4H-silicon carbide, [0001]–[1$\bar{1}$00] shear strain: +1.5% by Tersoff (force field) => lowest optical-branch frequency at the BZ center (negative for an imaginary mode) 215.3 1/cm